Simulation summary

Formula	Space group	Theory	Formation energy per atom [eV atom⁻¹]
Heusler Ni2MnSb	Fm-3m	r2SCAN	-0.19
LuHf₂CN	P3m1, trigonal	r2SCAN	-1.12